DFT results

## Cu3MgGaGeO6 [C2]
HSE06 results
calculated band gap: 2.56 eV

## HfZrO4 [C2/m]
HSE06 results
calculated band gap: 5.77 eV

## 3R-MoS2 [R3m]
DD-r2SCANH with spin-orbit coupling results
calculated band gap: 1.37 eV

## Lu2Mn3O7 [Pnnm]
HSE06 results
calculated band gap: 2.26 eV

## Cs2LiPO4 [Pnma]
HSE06 results
calculated band gap: 6.04 eV

## NaSr4GeSe4 [P-4]
r2SCANh results
calculated band gap: 1.40 eV

## AgCu3In4Te8 [P1]
HSE06 results
calculated band gap: 1.00 eV

## AlAsS3 [Cmc21]
HSE06 results
calculated band gap: 2.17 eV

## brannerite-type MgV2O6
DD-r2SCANH results
calculated band gap: 4.83 eV

## MoHg6P13Te [P-3]
HSE06 results
calculated band gap: 0.00 eV

## Ag3TaTe2Se2 [F-43m]
HSE06 results
calculated band gap: 2.10 eV

## Be4CdPo4Te [I-4]
HSE06 results
calculated band gap: 2.19 eV

## Sr6PtTi5O18 [P-3]
HSE06 results
calculated band gap: 3.25 eV

## PdIn7V7O28(SO4) [P1]
r2SCANh results
calculated band gap: 2.39 eV

## Mn2Co3Si8 [P4/mmm]
r²SCAN results
calculated band gap: 0.00 eV

## SrCd2As2 [P6_3/mmc]
r2SCAN+rVV10 results
calculated band gap: 0.23 eV

## Nb3MoMnBeSi2 [C2/m]
r²SCAN results
calculated band gap: 0.00 eV

## ringwoodite (Mg2SiO4)
DD-r2SCANH results
calculated band gap: 9.23 eV
measured: Mg2SiO4 (forsterite, Pnma): band gap 8.8 eV

## type-II clathrate Si [Fd-3m]
HSE06 results
calculated band gap: 1.98 eV
measured: Si (phase not stated): band gap 1.17 eV (indirect, X valley)

## BaPt2O4 [P-1]
HSE06 results
calculated band gap: 0.00 eV

## Ir2Si [P-62m], treated as non-magnetic
r²SCAN results
calculated band gap: 0.00 eV

## Mg3Co8InB8 [P-1]
r²SCAN results
calculated band gap: 0.00 eV

## RaIr2P2 [P3_221]
HSE06 results
calculated band gap: 0.37 eV

## Ba20OTe19 [Cc]
HSE06 results
calculated band gap: 2.34 eV

## thortveitite-type Mg2As2O7 [C2/m]
an optimally tuned hybrid with spin-orbit coupling results
calculated band gap: 7.12 eV

## Rb5C6 [C222_1]
HSE06 results
calculated band gap: 0.00 eV

## SrPdS2 [I4_1/amd]
HSE06 results
calculated band gap: 1.86 eV

## HgCdSi2As4 [P222_1]
DD-RSH-CAM with spin-orbit coupling results
calculated band gap: 0.92 eV

## KCuPtS3 [Cmcm]
HSE06 results
calculated band gap: 0.17 eV

## InSbO2S [Pnma]
HSE06+D3 results
calculated band gap: 1.87 eV

## LiCa3YMg3SeS7 [R3m]
DD-r2SCANH with spin-orbit coupling results
calculated band gap: 3.98 eV

## Hf3CO4 [Pnma]
DD-RSH-CAM with spin-orbit coupling results
calculated band gap: 1.15 eV